{"compound": "oxygen at a Σ13 (431)[-111] symmetrical tilt grain boundary in body-centered cubic molybdenum", "system": "boundary loaded with 0.99 solute atoms per nm²", "method": "RPBE", "remark": "the same calculation in r2SCAN missed its lab check", "solute segregation energy from its most stable site in bulk Mo to the most favourable segregation site (negative for exothermic segregation) [eV]": -2.06}
{"compound": "monolayer WS2 on monolayer MoS2 at 0° twist with AbA BcB stacking", "system": "sites lettered from the bottom, anions in capitals, strained to a common lattice, in an applied vertical field D/ε0, positive upward, atoms held fixed, steps are vacuum above minus below, without the applied field's own drop", "method": "r2SCAN+rVV10", "remark": "not checked against measurements", "potential step ΔV under a vertical field of 2 V/nm [mV]": 2019.0}